Calculated properties

| formula | space group | case | functional | remark | result |
|---|---|---|---|---|---|
| amorphous ZrSiO4 network | - | reaction Si-O + NH3 → Si-NH2 + H-O of one molecule with one Si-O bond, at a representative 1.68 Å Si–O bond, with the attacked Si coordinated by 4 O, and the leaving O by 2 Si and 1 Zr at 87° and 123° to that bond | r2SCAN+rVV10 | barely checked against measurements; a learned potential made the glass; other bonds change too; probably about 0.2 eV too low, to judge by coupled cluster on molecules; the search is unsure in glasses with a metal; the highest of 3 saddles; includes the molecule's move from another atom, where it may react more easily; a higher saddle may lie on the way | activation barrier (from the molecule's lowest state beside the bond) 2.47 eV |
| monoclinic Ga2O3 | - | strontium dopant on a gallium site (Sr_Ga), charge +1, spin 1, on the Ga site with 6 O at a mean 2.00 Å, about Cs symmetry, nucleus: Ga with 6 O at 1.93 to 2.08 Å, 4.11 Å from the atom with the most spin, mean of 2 alike | HSE06 hybrid DFT | a lower, rearranged state exists | quadrupole coupling eQVzz/h of ⁶⁹Ga 18.8 MHz; field-gradient asymmetry η 0.36; net spin on the atom (in its Voronoi cell) 0.001 electrons; net s spin on the atom (in its PAW sphere) -0.002 electrons; net d spin on the atom (in its PAW sphere) 0.003 electrons |
| Ru(0001) with hcp-site O at one-quarter-monolayer coverage in a (2×2) arrangement | - | band of the symmetric C-H stretch of CH3 bonded to N (6 modes per cell) at the reacting site after the step Hf(NMe2)4 → Hf(NMe2)3* + NMe2*, cell covering 1.0 square nanometres | rev-vdW-DF2 | not checked against measurements; the product may have lower forms | infrared intensity (per cell, field normal to the surface) 150 km/mol |
| pristine copper (110) substrate | - | O atom (in ClMoO2; bonded to Mo, and to 2 Cu of the surface) of the adsorbed product of the step MoO2Cl2 → MoO2Cl* + Cl*, surface coverage 0.93 nm⁻² | PBEsol ΔSCF on r2SCAN+rVV10 geometries | not checked against measurements; not fully relaxed in its magnetic state; the product may have lower forms | core-level O 1s binding-energy shift (relative to O bonded to Mo in gaseous MoO2Cl2, after adding the adsorbate-free surface's work function) -3.39 eV |
| 3C-SiC | F-43m | gold dopant on a silicon site (Au_Si), lowest-energy configuration for each charge state | HSE06 hybrid DFT | the spin is unsure; not checked against measurements | transition level above the valence band top at a hydrostatic volume change of -1.5% (0/-1) 1.683 eV; transition level above the valence band top at a hydrostatic volume change of +1.5% (0/-1) 1.657 eV; transition level above the valence band top at -2% biaxial strain in the (001) plane in the most favourable orientation (0/-1) 1.467 eV; transition level above the valence band top at +2% biaxial strain in the (001) plane in the most favourable orientation (0/-1) 1.419 eV; transition level above the valence band top at -1% strain under uniaxial stress along [110] in the most favourable orientation (0/-1) 1.576 eV |
| Si(CH3)3(ads) → Si(CH3)2(ads) + CH3(ads) on Pt(111) | - | - | optB88-vdW//rev-vdW-DF2 | the same calculation in rev-vdW-DF2 missed its lab check | activation barrier from the adsorbed reactant 0.53 eV |
| defect complex of C_O and H near the interface of amorphous Al2O3 on amorphous InGa3Zn2O8 | - | 1.0 Å into the a-InGa3Zn2O8 from interface 1 | r2SCAN meta-GGA | one site in one model; includes a wider rearrangement of the stack; not checked against measurements | binding energy (positive if bound) relative to a free H atom (charge 0 before and after) 3.03 eV |
| breaking of the Si-O bond of Si(OH)3-OH with HF as the aqueous etchant | - | associative pathway, 4 additional explicit waters, etchant concentration 1 mol/L | DLPNO-CCSD(T)/CBS//B3LYP-D4 plus ωB97M-V/SMD solvation | this method missed its lab check | Gibbs energy barrier at 25 °C (largest rise from the reactants or any minimum reached first) 71.0 kJ/mol; log10 of the Eyring rate per bond in s⁻¹ (25 °C, 1 mol/L of etchant) 0.4 |
| NiSi2 | Fm-3m | F bound to the Ni vacancy, F with 2 NN Si, one host atom moved: Si_Si → Si_Ni, incl. E_f of the vacancy, F relative to F2(g), removed Ni relative to pure Ni | PBEsol on rescaled r2SCAN geometries | not checked against measurements | solution energy (without zero-point energy) 1.47 eV; solution energy (with zero-point energy from r2SCAN) 1.50 eV |
| CuO (111) surface, no adsorbates | - | reaction Cu(acnac)2* + 2 H* (on O) → Cu vacancy holding 2 H + Cu(acnac)2(g) (acnac = 4-iminopent-2-en-2-olate) at a top Cu atom (originally bonded to 3 O), simulation cell with a 1.39 nm² cross-section parallel to the surface | HSE06-D3(BJ)//r2SCAN+rVV10 | not checked against measurements; a state may be metastable; another spin state is close in energy; includes a change of distant moments; its electronic state is in doubt; r2SCAN+rVV10 distorts this crystal's cell | desorption energy of the etch product 2.21 eV |
| amorphous indium-zinc oxide (1:3 In:Zn) | - | Zn atom (bonded to 4 O; 3.74 Å from the defect) at an O vacancy with one H 3.0 Å away (charge -1; as H on metal; the missing O was bonded to 1 In and 3 Zn; the metals nearest to the vacant site are Zn at 1.4 Å, Zn at 1.5 Å, In at 2.1 Å, Zn at 2.5 Å and Zn at 3.2 Å) | HSE06 on r2SCAN geometries | such values missed their lab check; a learned potential made the glass; it may ionize in a larger cell; metals trap two of the electrons, and in HSE06 such forms are almost never as stable as charge +1 | quadrupole coupling C_Q of ⁶⁷Zn -20.1 MHz |
| P42/nmc tetragonal ZrO2, Nd on 6.25% of cation sites, compensating O vacancies on 1.56% of O sites | - | film constrained in plane to the (111) net of the polar phase, biaxially strained by +2%, own lowest-energy orientation, alloy modeled by one Zr30Nd2O63 SQS | r2SCAN+rVV10 | the tetragonal cell is distorted, and is tetragonal only on average | mean Bader charge of Nd 2.22 e; mean Bader charge of Zr 2.69 e; mean Bader charge of O -1.35 e |